the aqueous oxidation of the Si-P bond of SiH2(OH)-PH2 (a cluster model of phosphorus-doped silicon) by H2SO5 (multi-step oxidation pathway, 3 extra explicit waters, 1 mol L⁻¹ pre-associated etchant) was studied in ωB97M-V/SMD//B3LYP-D4 (remark: this method missed its lab check; B3LYP-D4 and ωB97M-V disagree, so the saddle may be misplaced), where its gas-phase electronic part of the Gibbs energy barrier at 25 °C equals 13.4 kJ/mol, its continuum solvation part of the Gibbs energy barrier at 25 °C equals 24.5 kJ/mol, its zero-point part of the Gibbs energy barrier at 25 °C equals 1.1 kJ/mol, its thermal enthalpy part of the Gibbs energy barrier at 25 °C equals 0.5 kJ/mol and its entropic (-TΔS) part of the Gibbs energy barrier at 25 °C equals 49.3 kJ/mol.
Within ωB97M-V/SMD//B3LYP-D4, the aqueous cleavage of the Si-O bond of Si(OH)3-OAs(OH)2 (a cluster model of arsenic-doped oxide) by two HF (3 further explicit waters, etchant at 1 mol/L, its parts already together, associative path) (remark: this method missed its lab check) is found to have a gas-phase electronic part of the Gibbs energy barrier at 25 °C of -32.7 kJ/mol, a continuum solvation part of the Gibbs energy barrier at 25 °C of 17.1 kJ/mol, a zero-point part of the Gibbs energy barrier at 25 °C of 12.9 kJ/mol, a thermal enthalpy part of the Gibbs energy barrier at 25 °C of -2.2 kJ/mol and an entropic (-TΔS) part of the Gibbs energy barrier at 25 °C of 59.5 kJ/mol.
HF₂⁻-mediated Si–N bond breaking in the SiF₃-N(SiH₃)₂ cluster model of silicon nitride in water (extra explicit waters: 4, etchant: 1 M, mechanism: associative) was studied in ωB97M-V/SMD//B3LYP-D4 (remark: this method missed its lab check; ωB97M-V's Si-N barriers are far below those from measured etch rates), where its gas-phase electronic part of the Gibbs energy barrier at 25 °C equals 76.1 kJ/mol, its continuum solvation part of the Gibbs energy barrier at 25 °C equals -50.1 kJ/mol, its zero-point part of the Gibbs energy barrier at 25 °C equals -2.1 kJ/mol, its thermal enthalpy part of the Gibbs energy barrier at 25 °C equals -2.7 kJ/mol and its entropic (-TΔS) part of the Gibbs energy barrier at 25 °C equals 7.6 kJ/mol.
Within ωB97M-V/SMD//B3LYP-D4, Si-O bond breaking by OH⁻(aq) in SiO₂ modeled as a Si(OH)F₂-OSiH₃ cluster (cluster-continuum, 1 added explicit waters, etchant at 1 M, addition–elimination via an adduct) (remark: this method missed its lab check; with so few waters the barrier may be far off) is found to have a gas-phase electronic part of the Gibbs energy barrier at 25 °C of 29.5 kJ/mol, a continuum solvation part of the Gibbs energy barrier at 25 °C of 36.0 kJ/mol, a zero-point part of the Gibbs energy barrier at 25 °C of -3.4 kJ/mol, a thermal enthalpy part of the Gibbs energy barrier at 25 °C of -3.0 kJ/mol and an entropic (-TΔS) part of the Gibbs energy barrier at 25 °C of 5.6 kJ/mol.
Si–C bond cleavage by aqueous F⁻ in the low-k organosilicate cluster model Si(OH)₃-CH₃ (no extra explicit H2O, [etchant] = 1 M, associative mechanism) was studied in ωB97M-V/SMD//B3LYP-D4 (remark: this method missed its lab check; B3LYP-D4 and ωB97M-V disagree, so the saddle may be misplaced; with so few waters the barrier may be far off), where its gas-phase electronic part of the Gibbs energy barrier at 25 °C equals 43.7 kJ/mol, its continuum solvation part of the Gibbs energy barrier at 25 °C equals 71.3 kJ/mol, its zero-point part of the Gibbs energy barrier at 25 °C equals -6.0 kJ/mol, its thermal enthalpy part of the Gibbs energy barrier at 25 °C equals -1.8 kJ/mol and its entropic (-TΔS) part of the Gibbs energy barrier at 25 °C equals 5.6 kJ/mol.
W-O bond breaking by H₂PO₄⁻(aq) in WO₃ modeled as a WO₂(OH)-OWO₂OH cluster (1 M etchant, 3 more waters treated explicitly, bond from the metal to the incoming group forms first) was studied in ωB97M-V/SMD//B3LYP-D4 (remark: this method missed its lab check; the metal has fewer neighbors than in many solids, so may react far more easily than its film; the metal may hold too few waters; ωB97M-V's barriers on metals are below measured ones; forms with a further bridge, which can be much lower, were left out), where its gas-phase electronic part of the Gibbs energy barrier at 25 °C equals 93.2 kJ/mol, its continuum solvation part of the Gibbs energy barrier at 25 °C equals -49.4 kJ/mol, its zero-point part of the Gibbs energy barrier at 25 °C equals -6.2 kJ/mol, its thermal enthalpy part of the Gibbs energy barrier at 25 °C equals -0.2 kJ/mol and its entropic (-TΔS) part of the Gibbs energy barrier at 25 °C equals -0.8 kJ/mol.
Within ωB97M-V/SMD//B3LYP-D4, the breaking of the Si–C bond in SiF₃-C(SiH₃)₃ (model cluster for SiC or SiCO) by aqueous HF (extra explicit waters: 3, etchant: 1 M, mechanism: associative) (remark: this method missed its lab check) is found to have a gas-phase electronic part of the Gibbs energy barrier at 25 °C of 129.1 kJ/mol, a continuum solvation part of the Gibbs energy barrier at 25 °C of -47.9 kJ/mol, a zero-point part of the Gibbs energy barrier at 25 °C of 3.1 kJ/mol, a thermal enthalpy part of the Gibbs energy barrier at 25 °C of 3.5 kJ/mol and an entropic (-TΔS) part of the Gibbs energy barrier at 25 °C of 42.4 kJ/mol.
Within ωB97M-V/SMD//B3LYP-D4, the aqueous cleavage of the Si-O bond of Si-OH at a corner of the cage Si4O6, whose other corners bear H (a cluster model of SiO2) by acid hydrolysis with H3O⁺ (extra explicit waters: 3, etchant: 1 M, mechanism: associative) (remark: this method missed its lab check; probably too high, as the hydronium must stay beside the bond) is found to have a gas-phase electronic part of the Gibbs energy barrier at 25 °C of 24.0 kJ/mol, a continuum solvation part of the Gibbs energy barrier at 25 °C of -12.0 kJ/mol, a zero-point part of the Gibbs energy barrier at 25 °C of 4.8 kJ/mol, a thermal enthalpy part of the Gibbs energy barrier at 25 °C of -3.6 kJ/mol and an entropic (-TΔS) part of the Gibbs energy barrier at 25 °C of 61.3 kJ/mol.